Simulation summary

| crystal | space group | method | atomic volume [Å^3/atom] |
|---|---|---|---|
| ordered Cd<sub>0.25</sub>Hg<sub>0.25</sub>Zn<sub>0.5</sub>Te | Pm, #6 | PET-OMat-S (machine-learned potential) | 33.0 |